DFT results

Calculations on GeO (Imm2) (at 4 GPa) with rVV10 (remark: without LO-TO splitting) yield a top zone-centre optical mode of 512 cm^-1.
With r2SCAN+rVV10, we obtain for triclinic Ge3O4Sn (P1) (+1.5% isotropic strain within the (001) plane) a lowest zone-centre optic mode frequency (negative when imaginary) of 93.58 cm^-1.
With rev-vdW-DF2, we obtain for tetragonal CsHSe (I4mm) a conduction-band effective mass of 0.39 m₀.
With rMGGAC, we obtain for trigonal GeSi4Sn (P3m1) a computed energy band gap of 0.59 eV.
Calculations on orthorhombic Al3As2GaP2 (Pmm2) with SCAN+rVV10 yield a computed energy band gap of 1.68 eV.
With r²SCAN, we obtain for MgMnO3 (R-3) (remark: not the ground state) a formation energy per atom of -2.46 eV atom⁻¹.
Calculations on Na2MnSnI6 (R3) with r²SCAN yield a harmonic average of the effective mass of holes over crystal directions of 0.659 m₀ and a largest single-site spin moment (m_max) of 4.641 Bohr magnetons.
Calculations on monoclinic Cu2InO4Sc (C2/m) with GGA-PBEsol yield a formation energy per atom of -1.79 eV atom⁻¹.